{"formula": "AuZrGe2", "sg": "P4/mmm, tetragonal", "xc": "HSE06 hybrid DFT", "average volume per atom [Å^3/atom]": 17.8}
{"formula": "CdZnFe2Ti8", "sg": "I4/mmm, tetragonal", "xc": "r2SCAN meta-GGA", "average volume per atom [Å^3/atom]": 15.6}
{"formula": "Zn2HgTe3", "sg": "Imm2, orthorhombic", "xc": "DFT-LDA", "average volume per atom [Å^3/atom]": 29.3}
{"formula": "CsClF6", "sg": "R-3m", "xc": "PBEsol+D3(BJ)", "average volume per atom [Å^3/atom]": 17.0}
{"formula": "Cu2C", "sg": "Fm-3m", "xc": "MS2", "average volume per atom [Å^3/atom]": 10.0}
{"formula": "Pd2BaSb", "sg": "R-3m, rhombohedral", "xc": "HSE06 hybrid DFT", "average volume per atom [Å^3/atom]": 25.9}
{"formula": "HgZn3STe3", "sg": "R3m", "xc": "DFT (PBEsol)", "average volume per atom [Å^3/atom]": 27.2}
{"formula": "Ir2CoSi6", "sg": "P-3m1, trigonal", "xc": "TM", "average volume per atom [Å^3/atom]": 14.2}